Simulation summary

[PET-MAD-S 1.6 (machine-learned potential)] ordered InAs0.5P0.25Sb0.25 (I-4), +1% biaxial strain in the (001) plane (remark: without LO-TO splitting): highest zone-center phonon frequency = 288 cm⁻¹